SevenNet-0 (machine-learned potential) gives Cs4Sn3PbF12 (Im-3m) a polycrystalline shear modulus in the Voigt-Reuss-Hill approximation of 16.02 GPa, a Young's modulus (Voigt–Reuss–Hill average) of 42.70 GPa, a highest zone-center phonon frequency of the computed cell of 370.6 cm⁻¹, a Poisson's ratio (Voigt–Reuss–Hill average) of 0.333, an aggregate compressional wave velocity VP of 3.619 km s⁻¹ and a transverse wave speed cT in a polycrystalline solid of 1.812 km s⁻¹.